- CpNiNO/NH3 thermal ALD process for Ni on a Ni(111) surface, doses: 10 Pa for 2 s then 100 Pa for 10 s, with 5 s purges: a mean-field microkinetic model on rev-vdW-DF2 (worse than guessing on published processes) (remark: this model missed its lab check; may miss an oxide, with no Hubbard U; the model has no sink for the precursor's carbon, so any that stays limits growth; saturation is unsure, as dense layers rebuild the surface; rests on which adsorbates are assumed to crowd each other; the precursor may go on decomposing, so the real window may end far lower; the film may be impure) lowest temperature of the ALD window (scanned from 50 to 400 °C) 375 °C
- thermal Ir ALD on Ir(100) using CpIr(CO)2 followed by H2O, doses: 10 Pa for 2 s then 100 Pa for 10 s, with 5 s purges: a mean-field microkinetic model on optB88-vdW//rev-vdW-DF2 (worse than guessing on published processes) (remark: this model missed its lab check; the precursor already loosens a ligand as it lands; the model has no sink for the precursor's carbon, so any that stays limits growth; near this end, the cycles swing, perhaps falsely, and their mean is taken) lowest temperature of the ALD window (scanned from 50 to 400 °C) 350 °C
- plasma-free ALD of Co from cobaltocene and O3 on Co(0001), doses: 10 Pa for 2 s then 100 Pa for 10 s, with 5 s purges: a mean-field microkinetic model on rev-vdW-DF2 (worse than guessing on published processes) (remark: this model missed its lab check; the growth of metal is probably false, as such processes give oxides; may miss an oxide, with no Hubbard U; the model has no sink for the precursor's carbon, so any that stays limits growth; rests on which adsorbates are assumed to crowd each other; the precursor may go on decomposing, so the real window may end far lower; the film may be impure) lowest temperature of the ALD window (scanned from 50 to 400 °C) 275 °C